First-principles data

According to HSE06 on r²SCAN geometries, an In atom (bonded to 5 O; 3.42 Å from the defect) at interstitial H (charge -1; as a hydroxyl; nearest metals Ga at 2.2 Å, In at 2.6 Å, In at 2.6 Å, Zn at 2.9 Å and In at 3.4 Å) in amorphous InGaZnO4 (cooled at 270 K/ps) (remark: such values missed their lab check, which had only other elements; a learned potential made the glass; it may ionize in a larger cell; metals trap two of the electrons, and in HSE06 such forms are almost never as stable as charge +1) has a ¹¹⁵In NMR quadrupolar coupling parameter C_Q of 179 MHz. According to r²SCAN + Boltzmann transport with a constant mean free path, A15 triniobium aluminide (space group Pm-3n, No. 223) (r2SCAN-optimized geometry) (remark: not checked against measurements; the lattice has imaginary phonons at 295 K in one or more functionals) has a three-axis average of the transverse orbital MR at a field-mean free path product of 100 T nm of 4.5 %, a three-axis average of the transverse orbital MR at a field-mean free path product of 1000 T nm of 84 %, a longitudinal orbital magnetoresistance Δρ/ρ at Bℓ = 100 T nm, averaged over three axes of 1.8 % and a longitudinal orbital magnetoresistance Δρ/ρ at Bℓ = 1000 T nm, averaged over three axes of 18 %. According to DFT (r2SCAN), the bcc Mo(110) / Nb-terminated A15 Nb3Al(001) junction (listed from the bottom up, matched at 12:3 surface cells, strained by up to 2.6%, close-packed rows parallel) (remark: an idealized interface) has an interface interlayer spacing, Mo below, Nb3Al above of 0.39 Å, a closest Mo–Al contact across the lower Mo/upper Nb3Al interface of 2.61 Å and a closest Mo–Nb contact across the lower Mo/upper Nb3Al interface of 2.65 Å. At the r²SCAN+rVV10 level, the band of the scissor of NH2 bonded to Al (6 modes per cell) at the reacting site before the step N-H* + HfCl4 → N-HfCl3* + HCl on AlN(10-10), with one NH2 on each top Al and one H on each top N (0.9 nm² cell) shows a mean harmonic wavenumber weighted by IR intensity of 1557 cm^-1 and a harmonic frequency with H replaced by D of 1151 cm^-1.